At the RPBE ΔSCF on r2SCAN+rVV10 geometries level, a surface W atom (bonded to H and 10 W; level with the adsorbate-free surface's top heavy atom; one of 2 alike) beside intact adsorbed Ti(NMe2)4 on bare W(110) (coverage 0.88 per nm²) (remark: its lab check passed, but had no case like this; at best metastable, as a reacted form is lower) shows a core-level W 4f7/2 binding energy (from the Fermi level, calibrated to one measured line) of 31.12 eV and a core-level W 4f7/2 binding-energy shift (relative to the substrate's own line) of -0.27 eV.